monoclinic ZrSnSe4 [P2/m]
functional: PBE+D3(BJ)
formation energy: -0.8 eV per atom

monoclinic InSb3SeTe5 [Pm]
functional: PBE+D3(BJ)
formation energy: -0.2 eV per atom

ThNi2 [P6/mmm]
functional: MACE-MPA-0 (machine-learned potential)
formation energy: -0.4 eV per atom

monoclinic MgSn5O6 [Pm]
functional: TPSS
remark: doubtful: it includes the strain energy of another functional's geometry
formation energy: -1.5 eV per atom

orthorhombic Zr3TiO8 [Amm2]
functional: LDA
remark: doubtful: it includes the strain energy of another functional's geometry
formation energy: -3.7 eV per atom

trigonal Ti3S4Te2 [P-3m1]
functional: r²SCAN
remark: doubtful: it includes the strain energy of another functional's geometry
formation energy: -1.2 eV per atom

Y3Ti2AlO9 [P-3m1]
functional: MACE-MPA-0 (machine-learned potential)
formation energy: -3.2 eV per atom

hexagonal Zr2Fe3In3Sn [P6_3/mcm]
functional: GGA-PBE
formation energy: 0.1 eV per atom

trigonal CuSbTe2 [P3m1]
functional: LDA
formation energy: 0.1 eV per atom

A15 V3Ge
functional: GGA-PBE
formation energy: -0.3 eV per atom
measured: formation enthalpy -141.2 kJ/mol (cubic, 298 K)

orthorhombic NaSrMn2F7 [Imma]
functional: PBE+U
formation energy: -3.3 eV per atom

Sn4S2SeTe [C2/m]
functional: r²SCAN
formation energy: -0.3 eV per atom

CdZnS2 [P3m1]
functional: rSCAN
remark: doubtful: it includes the strain energy of another functional's geometry
formation energy: -0.9 eV per atom

tetragonal Ca4CI4 [I4/mmm]
functional: GGA-PBE
remark: doubtful: it includes the strain energy of another functional's geometry
formation energy: -1.0 eV per atom

hexagonal In2GaAs3 [P6_3mc]
functional: LDA
formation energy: -0.2 eV per atom

trigonal NbSSe [P3m1]
functional: PET-MAD-S 1.6 (machine-learned potential)
remark: doubtful: it includes the strain energy of another functional's geometry
formation energy: -1.1 eV per atom